First-principles data

HSE06 on r2SCAN geometries predicts that an In atom (bonded to 5 O; 3.72 Å from the defect) at interstitial H (charge -1; as H on metal; nearest metals In at 1.9 Å, In at 1.9 Å, In at 2.3 Å, In at 3.0 Å and Zn at 3.6 Å) in indium zinc oxide (amorphous, 5 In per 1 Zn) (remark: such values missed their lab check, which had only other elements; a learned potential made the glass; usually not the lowest form at this charge) has a ¹¹⁵In quadrupole coupling C_Q (eQV_zz/h) of 149 MHz. HSE06 on r2SCAN geometries gives an In atom (with a share of the trapped electrons; neighbours O at 2.13, 2.27, 2.28, 2.34 and 2.43 Å; nearest metal In at 2.88 Å; 1.66 Å from the defect) at an O vacancy (charge 0; the missing O was bonded to 3 In; nearest metals In at 1.3 Å, In at 1.7 Å, In at 3.4 Å, Zn at 3.5 Å and In at 3.5 Å) in amorphous In-Zn oxide (In:Zn = 2:1) (remark: such values missed their lab check, which had only other elements; a learned potential made the glass; the structure isn't a minimum in HSE06; it may ionize in a larger cell; includes a lasting rearrangement of the glass) a ¹¹⁵In quadrupole coupling C_Q (eQV_zz/h) of -110 MHz and a η (EFG) of 0.60.